First-principles data

With PBE, we obtain for the neutral V_Sc defect (site 1 of 2) in YSc2In3N6 (space group #156) (cell size N_atoms = 36) (remark: doubtful: the moment doesn't fit the electron count, so bands are partly filled on this k-mesh) a total spin moment ms of the cell of 2.459 Bohr magnetons and a maximum spin magnetic moment on a single atom of 0.287 Bohr magnetons.